Computed values

Calculations on the etch step *OH + *OH → *O + H2O(g) (H2O forming from OH and a neighbouring OH; once the site has reacted with 2 HBr) on IrO₂ (110) surface, no adsorbates (1.20 nm² cell) with RPBE//r2SCAN+rVV10 (remark: not checked against measurements; the initial surface may have a lower form) yield a kinetic barrier of 2.34 eV and a reverse barrier from the adsorbed products of 0.97 eV.
With RPBE//r2SCAN+rVV10, we obtain for the etch step (*Ge)GeBr3 + Br(g) → *Ge• + GeBr4(g) (Br• breaking the last Ge-Ge back bond; once the site has reacted with 2 HBr) on Ge(111) with a full layer of H, one on each top Ge atom (1.25 nm² cell) (remark: r2SCAN+rVV10 missed its lab check on barriers; a barrierless path may exist; its electronic state is in doubt; semilocal DFT tends to lower or remove radicals' barriers) an activation energy Ea, referenced to the adsorbed state of 0.49 eV, a reverse barrier from the adsorbed products of 2.29 eV and an Ea,overall (largest rise from any state to a later one, incl. desorption) of 0.49 eV.
Calculations on the reaction NH3(g) → NH2* + H* (dissociative adsorption; NH2 goes to the In atom and H to the N atom) at two bonded surface atoms (bare In and bare N) on unpassivated clean GaN(10-10) surface (1.32 nm² cell) with rev-vdW-DF2//r2SCAN+rVV10 (remark: r2SCAN+rVV10 missed its lab check on barriers) yield an Ea (relative to the adsorbed state) of 0.83 eV, a transition state energy with respect to the isolated reactants of -0.70 eV and a reverse reaction barrier of 1.12 eV.
With HSE06-D3(BJ)//r2SCAN+rVV10, we obtain for the reaction N (adatom) + As (top layer) → N (top layer) + As (adatom) (an adatom's exchange into the top layer) on unpassivated clean AlAs(110) surface (1.36 nm² cell) (remark: not checked against measurements) a forward activation energy, maximum minimum-to-transition-state rise of 0.27 eV and an E_rev‡, largest minimum-to-saddle rise of 1.34 eV.
Calculations on the reaction O-Fe(C5H5)* + H2 → O-FeH* + CpH (co-reactant's ligand exchange; following O-H* + FeCp2 → O-Fe(C5H5)* + CpH; the grafted Fe is bonded to one O and one OH of the surface) on OH-terminated α-cristobalite SiO₂(101), 4.9 single SiOH/nm² (1.63 nm² cell) with rev-vdW-DF2//r2SCAN+rVV10 (remark: r2SCAN+rVV10 missed its lab check on barriers) yield an Ea (relative to the adsorbed state) of 1.01 eV, a transition state energy with respect to the isolated reactants of 1.00 eV, a reverse barrier from the adsorbed products of 0.75 eV and an Ea,overall incl. desorption (largest energy increase from any state to a later one) of 1.28 eV.
Calculations on the reaction O-H* + ZrCp(NMe2)3 → O-Zr(C5H5)(NMe2)2* + HNMe2 (first ligand exchange) on m-HfO₂(-111) carrying 2.3 terminal OH/nm², 2.3 bridging OH/nm² and 2.3 H₂O/nm² (1.31 nm² cell) with rev-vdW-DF2//r2SCAN+rVV10 (remark: r2SCAN+rVV10 missed its lab check on barriers) yield an Ea (relative to the adsorbed state) of 0.20 eV, a transition state energy with respect to the isolated reactants of -0.68 eV and a reverse barrier from the adsorbed products of 0.31 eV.
With HSE06-D3(BJ)//r2SCAN+rVV10, we obtain for the reaction SiHCl3(g) → SiCl3* + H* (dissociative adsorption; SiCl3 goes to the Sn atom and H to the Ge atom) at the two atoms of one dimer (bare Ge and bare Sn) on clean Ge(001)-2×1 (2.56 nm² cell) (remark: r2SCAN+rVV10 missed its lab check on barriers) an Ea (relative to the adsorbed state) of 0.92 eV, a transition state energy with respect to the isolated reactants of 0.30 eV, a reverse reaction barrier of 1.88 eV and an overall kinetic barrier (largest cumulative energy climb between any state and a later one) of 0.92 eV.
Calculations on the reaction NMe2* → NMe* + CH3* (ligand's decomposition on a metal; following HNMe2 → NMe2* + H) on bare Pt(111) surface (1.07 nm² cell) with r2SCAN+rVV10 (remark: not checked against measurements; its electronic state is in doubt) yield a barrier height with respect to the start of the path of 1.79 eV and a reverse reaction barrier of 1.94 eV.
Calculations on the reaction Si-O + NH3 → Si-NH2 + H-O of one molecule with one Si-O bond in ZrSiO₄ (amorphous) (at one 1.64 Å bond picked for a low transition state, with the attacked Si bonded to 4 O, and the leaving O to 1 Si and 2 Zr at angles of 100° and 137° to the bond) with PBE0-D3(BJ) on r2SCAN+rVV10 geometries (remark: barely checked against measurements; a learned potential made the glass; other bonds change too; probably about 0.2 eV too low, to judge by coupled cluster on molecules; the search is unsure in glasses with a metal; includes the molecule's move from another atom, where it may react more easily) yield an activation energy relative to the molecule's lowest-energy state next to the bond of 1.25 eV.
Calculations on the ligand transfer Cl* + Si(CH3)3(NMe2) → NMe2* + SiCl(CH3)3, which hands NMe2 to a top Mg atom (originally bonded to 5 Cl) on (10-14) MgCl₂ surface (1.56 nm² cell) with HSE06-D3(BJ)//r2SCAN+rVV10 (remark: r2SCAN+rVV10 missed its lab check on barriers) yield an activation energy Ea, referenced to the adsorbed state of 2.30 eV, a TS energy relative to separated reactants of 1.20 eV and a reverse barrier from the adsorbed products of 0.23 eV.
Calculations on the reaction O-H* + SiMe(OMe)3 → O-SiMe(OMe)2* + MeOH (first ligand exchange) on hydroxylated α-Al₂O₃(0001) with 15.3 bridging OH per nm² (1.37 nm² cell) with RPBE//r2SCAN+rVV10 (remark: r2SCAN+rVV10 missed its lab check on barriers; the saddle may be that of another motion) yield an Ea (largest rise from a local minimum to a saddle point) of 1.59 eV, an ETS relative to the separated reactants of 1.74 eV, a reverse Ea, largest rise from a local minimum to a saddle along the reverse path of 1.27 eV and an overall ΔE‡ including the desorption step (greatest rise from any state to any that follows it) of 1.74 eV.
With rev-vdW-DF2//r2SCAN+rVV10, we obtain for the reaction BCl3(g) → BCl2* + Cl* (dissociative adsorption) at the two atoms of the upper terrace's last dimer (bare Si and bare Si) on otherwise H-terminated Si(001)-(2×1) with rebonded SB steps (4.73 nm² cell) (remark: r2SCAN+rVV10 missed its lab check on barriers; a bare dimer is flat rather than buckled in some state; a barrierless path may exist) an Ea (relative to the adsorbed state) of -0.03 eV, a transition state energy with respect to the isolated reactants of -0.32 eV, a reverse reaction barrier of 1.86 eV and an overall kinetic barrier (largest cumulative energy climb between any state and a later one) of 0.00 eV.
Calculations on the reaction AsH2C(CH3)3(g) + Cl* → AsHC(CH3)3* + HCl(g) (exchange with a surface group; the molecule's H atom bonds to the surface group's Cl atom, and the rest of the molecule stays on the surface) at a surface In atom at the trench's edge on otherwise clean InAs(001) with the β2(2×4) reconstruction (a neighbouring As bears H, 2.96 nm² cell) with rev-vdW-DF2//r2SCAN+rVV10 (remark: not checked against measurements; a lower path may exist; the saddle may be that of another motion) yield an Ea (relative to the adsorbed state) of 1.15 eV, a transition state energy with respect to the isolated reactants of 0.32 eV, a reverse barrier from the adsorbed products of 0.04 eV and an Ea,overall incl. desorption (largest energy increase from any state to a later one) of 1.62 eV.
With ωB97M-V//r2SCAN+rVV10, we obtain for the reaction H2O(g) → OH* + H* (dissociative adsorption; OH goes to the Ga atom and H to the As atom) at two bonded surface atoms (bare Ga and bare As) on clean GaAs(111)A-2×2 (1.66 nm² cell) (remark: r2SCAN+rVV10 missed its lab check on barriers) an Ea (relative to the adsorbed state) of 1.45 eV, a transition state energy with respect to the isolated reactants of 0.94 eV and a reverse reaction barrier of 1.13 eV.
Calculations on the etch step (*N)Si(OH)3 + H2O(g) + H2O(g) → *NH + H2O(g) + Si(OH)4(g) (H2O breaking the last Si-N back bond, with a second H2O as the proton's relay; once the site has reacted with 2 H2O; the site also has a dative bond to *NH2) on β-Si₃N₄(10-10) with 4.5 × 10¹⁴ NH₂/cm² and 4.5 × 10¹⁴ NH/cm² (1.32 nm² cell) with RPBE//r2SCAN+rVV10 (remark: r2SCAN+rVV10 missed its lab check on barriers; a barrierless path may exist; a higher saddle may lie on the way; a lower path may exist) yield a forward barrier from the adsorbed state of 1.01 eV, a barrier height relative to the separated reactants of 0.57 eV, a reverse activation energy from an intermediate of 2.25 eV and an effective activation energy Ea,eff (largest rise from any state to any subsequent state, desorption included) of 1.01 eV.
Calculations on the ligand transfer F* + AlCl(CH3)2 → CH3* + AlFCl(CH3), which hands CH3 to a top La atom (originally bonded to 9 F; already with 1 CH3 in place of as many F) on (0001) LaF₃ surface (1.33 nm² cell) with r2SCAN+rVV10 (remark: this method missed its lab check on barriers; a higher saddle may lie on the way; a lower path may exist) yield an activation energy Ea, referenced to the adsorbed state of 2.11 eV, a TS energy relative to separated reactants of 0.21 eV and a reverse barrier from the adsorbed products of 0.55 eV.
With r2SCAN+rVV10, we obtain for the etch step *RuO + *Cl → RuOCl(g) (the Ru is an adatom, and takes Cl from the terrace) on Ru(10-10) at a terrace loading of 1.1 Cl/nm² (0.92 nm² cell) (remark: not checked against measurements; r2SCAN+rVV10's magnetism here may be an artefact; the saddle may be that of another motion) a kinetic barrier of 0.44 eV and a reverse barrier from the adsorbed products of 0.48 eV.
With r2SCAN+rVV10, we obtain for the reaction Hf-O + HCl → Hf-Cl + H-O of one molecule with one Hf-O bond in Hf₂Si₂O₅N₂ (amorphous) (at the bond with the lowest transition state found) (remark: barely checked against measurements; a learned potential made the glass; probably about 0.2 eV too low, to judge by coupled cluster on molecules; the search is unsure in glasses with a metal; the molecule may have easier ways to react; the attacked bond doesn't fully break) an activation energy relative to the molecule's lowest-energy state next to the bond of 0.08 eV.
Calculations on the reaction SiCl2(g) + CH3* → CH2(SiHCl2)* (insertion in a surface bond) at a surface Si atom on otherwise H-covered 4H-SiC(11-20) (a neighbouring C bears H, 1.07 nm² cell) with RPBE//r2SCAN+rVV10 (remark: not checked against measurements; a higher saddle may lie on the way) yield a forward barrier from the adsorbed state of 1.97 eV, an ETS relative to the separated reactants of 2.03 eV, a reverse barrier height of 3.05 eV and an overall kinetic barrier (largest E_later − E_earlier over all pairs of states) of 2.03 eV.
Calculations on the reaction AlMe2(OiPr) → AlMe(OiPr)* + Me* (dissociative adsorption) on bare Ta(110) (1.23 nm² cell) with r2SCAN+rVV10 (remark: this method missed its lab check on barriers; a barrierless path may exist; a lower path may exist; the saddle may be that of another motion) yield an Ea (relative to the adsorbed state) of 0.07 eV, a transition state energy with respect to the isolated reactants of -2.92 eV and a reverse reaction barrier of 0.77 eV.
With r2SCAN+rVV10, we obtain for the ligand transfer Cl* + Hacac → acac* + HCl, which hands acac to a top Zn atom (originally bonded to 4 Cl) on δ-ZnCl2(100) (1.82 nm² cell) (remark: this method missed its lab check on barriers; a lower path may exist) an activation energy Ea, referenced to the adsorbed state of 1.46 eV, a TS energy relative to separated reactants of 0.70 eV and a reverse barrier from the adsorbed products of 0.27 eV.
With HSE06-D3(BJ)//r2SCAN+rVV10, we obtain for the etch step *ZnF2 + *O + HF(g) + H2O(g) → *ZnF2-F + *O-H + H2O(g), where F is shared with Zn and Zn (HF splitting its H-F bond over ZnF2 and O, with H2O as the proton's relay) on fluorinated wurtzite ZnO(0001), with 5.6 bridging F per nm² (1.08 nm² cell) (remark: not checked against measurements; a higher saddle may lie on the way; the barrier may be largely the molecule's release from another site; the polar slab has an unscreened field) an activation energy Ea, referenced to the adsorbed state of 1.39 eV and a TS energy relative to separated reactants of -0.64 eV.
Calculations on the etch step (*Ge)(*GeH)(*Si)Si(OH) + H2O(g) + H2O(g) → (*Ge)(*Si)Si(OH)2 + *GeH2 + H2O(g) (H2O breaking the Si-Ge dimer bond, with a second H2O as the proton's relay) on H/Si₀.₅Ge₀.₅(100)-(2×1) at a coverage of one H on each dimer atom (at the Si that starts bonded to O at 1.66, Si at 2.36, Ge at 2.40 and Ge at 2.46 Å, whose 2.46 Å bond breaks, 1.22 nm² cell) with HSE06-D3(BJ)//r2SCAN+rVV10 with a ωB97M-V cluster correction (remark: r2SCAN+rVV10 missed its lab check on barriers; one random arrangement of the alloy; the saddle may be that of another motion) yield a forward barrier from the adsorbed state of 1.00 eV, a barrier height relative to the separated reactants of 0.16 eV and a reverse barrier from the adsorbed products of 1.47 eV.
Calculations on the reaction In(CH3)3(g) → In(CH3)2* + CH3* (dissociative adsorption; In(CH3)2 goes to the P atom and CH3 to the In atom) at two bonded surface atoms (bare In and bare P) on pristine (110) facet of InP (1.47 nm² cell) with RPBE//r2SCAN+rVV10 (remark: r2SCAN+rVV10 missed its lab check on barriers; a barrierless path may exist; a lower path may exist; other bonds change too) yield an E_act, referenced to the start of the path of 0.59 eV, an ETS relative to the separated reactants of 0.29 eV and a reverse barrier height of 0.68 eV.